DFT results

- AgAm5S8 (space group I-4): DFT-r2SCAN calculated bandgap 0.00 eV
- CaHf2Rh3 (space group P4/mmm): DFT-r2SCAN calculated bandgap 0.00 eV
- Sc6SeS3 (space group P2_1/m): DFT-r2SCAN calculated bandgap 0.00 eV
- C14H4N4O2S2 (space group P2_1/c): DFT-HSE06 calculated bandgap 2.11 eV
- CsLiPuCl4 (space group P2_1/m): r2SCAN+rVV10 calculated bandgap 0.49 eV
- Pd3Sn2Se2 (space group R-3m): DFT-HSE06 calculated bandgap 0.00 eV
- Ti2AgIn3 (space group P4/mmm): DFT-r2SCAN calculated bandgap 0.00 eV
- CsKZrSe3 (space group C2/c): DFT-HSE06 calculated bandgap 2.40 eV
- Rb(O2)4 (space group C2/m): DFT-HSE06 calculated bandgap 0.00 eV
- Cs3At2Br (space group P-3m1): DFT-HSE06 calculated bandgap 4.24 eV
- AgPu4O12 (space group C2/m): DFT-HSE06 calculated bandgap 1.15 eV
- Sr3CuTa2O9 (space group C2/m): DFT-HSE06 calculated bandgap 3.80 eV
- C20H16Cl2O4S2 (space group P-1): DFT-HSE06 calculated bandgap 4.14 eV
- Rb2FeF4 (space group I4/mmm): r2SCAN+U calculated bandgap 3.07 eV
- SnV2Cl6 (space group C2/m): DFT-HSE06 calculated bandgap 2.93 eV
- Sr5FeMo4O15 (space group P1): DFT-HSE06 calculated bandgap 1.14 eV
- Ca8Zn4Ge5Si3O28 (space group P1): DFT-r2SCAN calculated bandgap 4.10 eV
- RbSrH2F (space group P4/mmm): DFT-HSE06 calculated bandgap 3.73 eV
- Mg30NiAlO32 (space group P4/mmm): DFT-HSE06 calculated bandgap 2.65 eV
- Cs2RbI3 (space group P-3m1): DFT-HSE06 calculated bandgap 4.95 eV
- TaNbO4 (space group P2/c): DFT-HSE06 calculated bandgap 0.14 eV
- ZnMnTeO6 (space group P-31c): DFT-HSE06 calculated bandgap 3.81 eV
- FePdTeO6 (space group P4_2nm): DFT-HSE06 calculated bandgap 1.32 eV
- K3CeBi3S8 (space group R-3m): DFT-HSE06 calculated bandgap 2.24 eV
- Cs3YSb2 (space group Ibam): DFT-HSE06 calculated bandgap 1.42 eV
- NiInZrS3 (space group P2_1/m): DFT-HSE06 calculated bandgap 0.00 eV
- C26H22Br2N2O4 (space group P-1): DFT-HSE06 calculated bandgap 4.44 eV
- C7H6ClNO3S (space group P21/c): DFT-HSE06 calculated bandgap 2.93 eV
- C16H20O2P2 (space group P2_1/c): DFT-HSE06 calculated bandgap 3.40 eV
- CsRb2Au3P2 (space group R-3m): DFT-HSE06 calculated bandgap 1.81 eV
- CeU2Se6 (space group C2/m): DFT-HSE06 calculated bandgap 0.00 eV
- LuCo6Ge6 (space group P6/mmm): DFT-r2SCAN calculated bandgap 0.00 eV